{"compound": "Sc5SbSe4", "space_group": "C2/m", "system": "S substituting for Se (site 1 of 2), 1 in 12", "method": "HSE06", "electronic density of states near the Fermi level (within about 0.4 eV) [states/eV per atom]": 0.415}